DFT results

PBEsol predicts that Ba2CuAg [R3m] has an elastic Debye temperature θD of 127.7 K.
SevenNet-l3i5+D3(BJ) (machine-learned potential) gives Sn2OFI [Cmme] an elastic Debye temperature θD of 195.2 K.
PBEsol predicts that TaPdCu [P-6m2] has an elastic Debye temperature θD of 321.6 K.
PBEsol gives LiScTe2 [P-3m1] an elastic Debye temperature θD of 259.6 K.
PBEsol predicts that YZrN2 [P4/mmm] has an elastic Debye temperature θD of 682.6 K.
PBEsol predicts that CdCo3Ge2 [P6/mmm] has an elastic Debye temperature θD of 421.3 K.
SG4 predicts that CdSiCl6 [R-3] has an elastic Debye temperature θD of 260.8 K.
PBEsol gives SrH2PbO2Br2 [Cm] an elastic Debye temperature θD of 190.2 K.